{"compound": "VBiAgO5", "space_group": "P-1", "method": "r2SCAN meta-GGA", "magnetization M [μB per atom]": 0.00}
{"compound": "Pt4SrSi4", "space_group": "I422", "method": "r2SCAN meta-GGA", "volume-specific absorption cross-section σ_abs/V of a small sphere in H₂O (400–700 nm) [μm²/μm³]": 8.1, "volume-specific absorption cross-section σ_abs/V of a small sphere in H₂O (700–1350 nm) [μm²/μm³]": 5.5}
{"compound": "Tc2Ac3O10", "space_group": "C2/m", "method": "r2SCAN meta-GGA", "effective hole mass 5° away from the [101] direction [m₀]": 5.2, "effective hole mass parallel to b [m₀]": 9.8, "effective hole mass 12° away from the [10−1] direction [m₀]": 32}
{"compound": "CoIr2", "space_group": "I4/mmm", "method": "r2SCAN meta-GGA", "mean net atomic charge of Co from Bader analysis [e]": 0.46, "mean net atomic charge of Ir from Bader analysis [e]": -0.23}
{"compound": "SnPdY", "space_group": "P-62m", "method": "r2SCAN meta-GGA", "4d-projected electron count per Y site in the occupied bands": 2.0, "occupied Y 4d band centre relative to EF [eV]": -2.40, "4d-projected electron count per Pd site in the occupied bands": 9.3, "occupied Pd 4d band centre relative to EF [eV]": -3.55, "5s-projected electron count per Sn site in the occupied bands": 1.3, "occupied Sn 5s band centre relative to EF [eV]": -7.80}
{"compound": "Bi5Pd2Ba4", "space_group": "P2/m", "method": "r2SCAN+rVV10", "interband contribution to ε2 at 3 eV": 10, "interband contribution to ε2 at 5 eV": 6.0}
{"compound": "Ag2Ru2La7", "space_group": "Cmmm", "method": "r2SCAN meta-GGA", "DOS at the Fermi level [per eV per atom]": 0.97}
{"compound": "Sn4Ag2Ca3", "space_group": "C2/m", "method": "r2SCAN meta-GGA", "DOS at the Fermi level [per eV per atom]": 0.37}